Computed values

B1 N1 (F$\bar{4}$3m), interstitial Ni (Ni$_\text{i}$) diffusion, path: the lowest for long-range travel, charge 0
functional: r2SCAN
remark: not checked against measurements
migration energy E$_m$ at ΔV/V$_0$ = -1.5% (hydrostatic): 1.307 eV
migration energy E$_m$ at ΔV/V$_0$ = +1.5% (hydrostatic): 1.318 eV
lowest migration barrier over all orientations under -2% biaxial strain in the (001) plane: 1.357 eV
lowest migration barrier over all orientations under +2% biaxial strain in the (001) plane: 1.330 eV

cubic Sc$_2$O$_3$ (Ia$\bar{3}$), interstitial C (C$_\text{i}$) diffusion, path: the lowest for long-range travel, charge -2
functional: r2SCAN
remark: a rival form or path lies close; not checked against measurements
migration energy E$_m$ at ΔV/V$_0$ = -1.5% (hydrostatic): 1.917 eV
migration energy E$_m$ at ΔV/V$_0$ = +1.5% (hydrostatic): 1.979 eV
E$_m$ under [110] uniaxial stress at -1% strain (most favourable orientation): 1.859 eV
E$_m$ under [110] uniaxial stress at +1% strain (most favourable orientation): 1.926 eV

hexagonal La$_2$O$_3$ (P$\bar{3}$m1), interstitial Ta (Ta$_\text{i}$) diffusion, path: the lowest for long-range travel within one plane, charge +2
functional: r2SCAN
remark: a rival form or path lies close; the supercell may bias an open shell's anisotropy; a doubtful electronic state; not checked against measurements
migration energy E$_m$ at ΔV/V$_0$ = -1.5% (hydrostatic): 2.387 eV
migration energy E$_m$ at ΔV/V$_0$ = +1.5% (hydrostatic): 2.037 eV
diffusion barrier at +2% equibiaxial strain in the (001) plane: 2.019 eV
E$_m$ under [100] uniaxial stress at -1% strain (most favourable orientation): 2.185 eV
E$_m$ under [100] uniaxial stress at +1% strain (most favourable orientation): 2.150 eV

Ni (Fm$\bar{3}$m), Ag–vacancy pair moving on the Ni sublattice, path: the lowest for long-range travel
functional: RPBE
remark: this method missed its lab check
migration energy E$_m$ at ΔV/V$_0$ = -1.5% (hydrostatic): 1.141 eV
migration energy E$_m$ at ΔV/V$_0$ = +1.5% (hydrostatic): 1.078 eV
lowest migration barrier over all orientations under -2% biaxial strain in the (111) plane: 1.158 eV
lowest migration barrier over all orientations under +2% biaxial strain in the (111) plane: 1.057 eV
E$_m$ under [100] uniaxial stress at -1% strain (most favourable orientation): 1.075 eV
E$_m$ under [100] uniaxial stress at +1% strain (most favourable orientation): 1.049 eV

zircon-type ZrSiO$_4$, interstitial Cu (Cu$_\text{i}$) diffusion, path: the lowest for long-range travel along one line, charge +2
functional: r2SCAN
remark: the supercell may bias an open shell's anisotropy; not checked against measurements
migration energy E$_m$ at ΔV/V$_0$ = -1.5% (hydrostatic): 0.327 eV
migration energy E$_m$ at ΔV/V$_0$ = +1.5% (hydrostatic): 0.295 eV
diffusion barrier at -2% equibiaxial strain in the (001) plane: 0.364 eV
diffusion barrier at +2% equibiaxial strain in the (001) plane: 0.262 eV
E$_m$ under [100] uniaxial stress at -1% strain (most favourable orientation): 0.344 eV
E$_m$ under [100] uniaxial stress at +1% strain (most favourable orientation): 0.318 eV

zinc-blende ZnS, interstitial Li (Li$_\text{i}$) diffusion, path: the lowest for long-range travel, charge +1
functional: r2SCAN
remark: not checked against measurements
migration energy E$_m$ at ΔV/V$_0$ = -1.5% (hydrostatic): 0.602 eV
migration energy E$_m$ at ΔV/V$_0$ = +1.5% (hydrostatic): 0.581 eV
lowest migration barrier over all orientations under -2% biaxial strain in the (001) plane: 0.599 eV
lowest migration barrier over all orientations under +2% biaxial strain in the (001) plane: 0.576 eV
E$_m$ under [110] uniaxial stress at -1% strain (most favourable orientation): 0.585 eV
E$_m$ under [110] uniaxial stress at +1% strain (most favourable orientation): 0.580 eV

theta-Al$_2$O$_3$, S–vacancy pair moving on the O sublattice, path: the lowest for long-range travel along one line, charge +2
functional: r2SCAN
remark: a rival form or path lies close; not checked against measurements
migration energy E$_m$ at ΔV/V$_0$ = -1.5% (hydrostatic): 2.146 eV
migration energy E$_m$ at ΔV/V$_0$ = +1.5% (hydrostatic): 2.311 eV
diffusion barrier at -2% equibiaxial strain in the (001) plane: 1.881 eV
diffusion barrier at +2% equibiaxial strain in the (001) plane: 2.667 eV
migration energy at -1% strain under uniaxial stress along [100]: 2.003 eV
migration energy at +1% strain under uniaxial stress along [100]: 2.463 eV

zinc-blende GaAs (F-43m), Ge migration by the interstitial mechanism, path: the lowest for long-range travel, charge 0
functional: r2SCAN
remark: this method missed its lab check
migration energy E$_m$ at ΔV/V$_0$ = -1.5% (hydrostatic): 0.754 eV
migration energy E$_m$ at ΔV/V$_0$ = +1.5% (hydrostatic): 0.805 eV
lowest migration barrier over all orientations under +2% biaxial strain in the (001) plane: 0.955 eV
E$_m$ under [110] uniaxial stress at -1% strain (most favourable orientation): 0.852 eV
E$_m$ under [110] uniaxial stress at +1% strain (most favourable orientation): 0.851 eV

cubic Y$_2$O$_3$ (Ia$\bar{3}$), Zn–vacancy pair moving on the Y sublattice, path: the lowest for long-range travel, charge -4
functional: r2SCAN
remark: the pair may not be bound; a rival form or path lies close; it may have changed its form; not checked against measurements
migration energy E$_m$ at ΔV/V$_0$ = -1.5% (hydrostatic): 2.307 eV